Task: estimate the r2SCAN meta-GGA result for Ba₃Cu₆Ga₅ (space group Immm).
Answer: nearest neighbours (Cu–Ga) 2.49 Å, nearest neighbours (Cu–Cu) 2.51 Å, nearest neighbours (Ba–Cu) 3.31 Å and nearest neighbours (Ba–Ba) 3.42 Å

Q: What does r2SCAN meta-GGA give for Sr₂Rh₄AgSb₃ (space group P4̄m2)?
A: The nearest neighbours (Rh–Sb) is 2.56 Å, the nearest neighbours (Rh–Ag) is 2.67 Å and the nearest neighbours (Sr–Rh) is 3.35 Å.

Q: What does r2SCAN meta-GGA give for DyCo6Ge6 (space group P6/mmm)?
A: The nearest neighbours (Ge–Ge) is 2.41 Å, the nearest neighbours (Co–Ge) is 2.43 Å and the nearest neighbours (Dy–Ge) is 2.69 Å.

Q: What does r2SCAN+rVV10 give for LiBiSn2Se4 (space group P2/m)?
A: The nearest neighbours (Li–Se) is 2.80 Å, the nearest neighbours (Sn–Se) is 2.91 Å and the nearest neighbours (Bi–Se) is 2.92 Å.

Q: What does r2SCAN meta-GGA give for La₂YCu₉ (space group R3̄m)?
A: The nearest neighbours (Cu–Cu) is 2.46 Å, the nearest neighbours (Y–Cu) is 2.98 Å and the nearest neighbours (La–Cu) is 3.04 Å.

Task: estimate the r2SCAN+U result for Rb₂InNp₃O₁₂ (space group C2/m).
Answer: nearest neighbours (Np–O) 1.92 Å, nearest neighbours (In–O) 2.14 Å and nearest neighbours (Rb–O) 3.19 Å

Q: What does r2SCAN+rVV10 give for C4H6AgN3 (space group Pna21)?
A: The nearest neighbours (C–H) is 1.08 Å, the nearest neighbours (C–N) is 1.32 Å and the nearest neighbours (Ag–N) is 2.12 Å.

Task: estimate the r2SCAN meta-GGA result for Ti₃MoRu (space group Cmcm).
Answer: nearest neighbours (Ti–Mo) 2.61 Å and nearest neighbours (Ti–Ru) 2.63 Å

Q: What does r2SCAN meta-GGA give for CrNi₅ (space group Cmmm)?
A: The nearest neighbours (Ni–Ni) is 2.45 Å and the nearest neighbours (Cr–Ni) is 2.48 Å.

Q: What does r2SCAN+rVV10 give for C₁₄H₈S₄ (space group P1̄)?
A: The nearest neighbours (C–H) is 1.08 Å, the nearest neighbours (C–C) is 1.35 Å and the nearest neighbours (C–S) is 1.75 Å.

Task: estimate the r2SCAN meta-GGA result for Ba₃In₈Sn₃ (space group Immm).
Answer: nearest neighbours (In–In) 2.91 Å, nearest neighbours (In–Sn) 3.02 Å, nearest neighbours (Ba–Sn) 3.63 Å and nearest neighbours (Ba–In) 3.67 Å

Q: What does r2SCAN meta-GGA give for LaFe₂C₂ (space group Fddd)?
A: The nearest neighbours (Fe–C) is 1.96 Å and the nearest neighbours (La–C) is 2.81 Å.